LaNiRhAs2 in P4/nmm
functional: r2SCAN
shear modulus: 63.2 GPa
Young's modulus: 164 GPa
Poisson ratio: 0.30
density: 8.47 g/cm³
hydrostatic bulk modulus: 133 GPa
universal anisotropy index: 0.24